At the PBEsol level, a (010) film of Ba2InPbP (about 10 Å thick (on the ordered crystal's own axes)) shows an E_vac − E_CBM of 3.16 eV. According to r2SCAN, a free-standing 2D crystal of LiO2Cl [#138] (layer count 2) has an E_vac − E_CBM of 1.76 eV. At the r2SCAN level, the (100) surface of SrCuCo2F8 [Cmmm] (10.2 Å film) shows an E_vac − E_CBM of 5.87 eV. At the HSE06 level, CaCuO2(001) surface [#63] (3.8 Å thin film) shows an E_vac − E_CBM of 3.82 eV. At the r2SCAN level, MgAg2TiS4(100) surface [#82] (14.1 Å thin film) shows an E_vac − E_CBM of 4.81 eV. At the MS0 level, the (11-20) surface of CaCu2Si [R-3m] (4.1 Å film) shows an E_vac − E_CBM of 3.67 eV. According to PBEsol, Cs2Te3(100) surface [#71] (8.8 Å thin film) has an E_vac − E_CBM of 2.94 eV. According to r2SCAN+rVV10, the (100) surface of Al2PAs [Pmn21] (9.8 Å film) has an E_vac − E_CBM of 3.81 eV. At the HSEsol level, BaMo2F8(010) surface [#71] (12.5 Å thin film) (remark: not the ground state) shows an E_vac − E_CBM of 3.15 eV. At the HSE06 level, AlBNP(11-20) surface [#156] (4.7 Å thin film) shows an E_vac − E_CBM of 3.62 eV. According to r2SCAN, Ga3AlP2Sb2(11-20) surface [#156] (10.2 Å thin film) has an E_vac − E_CBM of 3.91 eV. At the TM level, ScInAl2N4(010) surface [#12] (7.6 Å thin film) shows an E_vac − E_CBM of 4.17 eV. At the r2SCAN+D3(BJ) level, In3Ga2As3Sb2(010) surface [#44] (4.3 Å thin film) shows an E_vac − E_CBM of 4.10 eV. According to HISS, Rb4SSe(101) surface [#123] (13.5 Å thin film) has an E_vac − E_CBM of 0.85 eV. At the HSE06 level, neutral V_Mo (next to 2 S, 2 Se and 2 Te) in a sheet of Mo2SSe2Te (36 atoms per supercell) (remark: doubtful) shows an E_vac − E_CBM of 4.65 eV. According to rMS-RPBEl, GaAl3BAs5(100) surface [#44] (7.7 Å thin film) has an E_vac − E_CBM of 4.26 eV. At the HISS level, Na2ThAs2(10-11) surface [#164] (17.2 Å thin film) shows an E_vac − E_CBM of 4.14 eV. According to LDA, the (100) surface of RbCl3 [P-1] (11.0 Å film) has an E_vac − E_CBM of 4.81 eV. According to LDA, MgZnO2(100) surface [#51] (6.4 Å thin film) has an E_vac − E_CBM of 3.29 eV. At the r2SCAN+D3(BJ) level, Cu2GeS2Se(010) surface [#44] (16.8 Å thin film) shows an E_vac − E_CBM of 4.60 eV. At the r2SCAN+rVV10 level, a free-standing 2D crystal of Ta2WMoO11 [#160] (layer count 2) (remark: doubtful) shows an E_vac − E_CBM of 6.08 eV. At the HSE06 level, RbSnCl3(100) surface [#11] (5.5 Å thin film) shows an E_vac − E_CBM of 2.52 eV. According to HSE06, the (010) surface of TiVO4 [P21/m] (9.2 Å film) has an E_vac − E_CBM of 4.18 eV. According to r2SCAN+D3(BJ), Zn3SSeTe(100) surface [#44] (8.1 Å thin film) has an E_vac − E_CBM of 3.48 eV.